DFT results

0.5 ML O(3-fold hollow)/Mo(110)-(2×1), surface Mo atom (bonded to O and 10 Mo, and to O of the adsorbate; 1.1 Å below the adsorbate-free surface's top heavy atom) beside intact adsorbed H2O2, coverage = 0.89/nm2 by r²SCAN ΔSCF on r²SCAN+rVV10 geometries (remark: at best metastable, as a reacted form is lower) → Mo 3d5/2 core-electron binding energy (CEBE) from EF on a scale anchored to one measured line 228.08 eV, Mo 3d5/2 CLS relative to the substrate component 0.18 eV, initial-state contribution to the substrate-referenced molybdenum 3d5/2 binding-energy shift 0.33 eV, final-state (screening) contribution to the Mo 3d5/2 binding energy shift from the substrate line -0.15 eV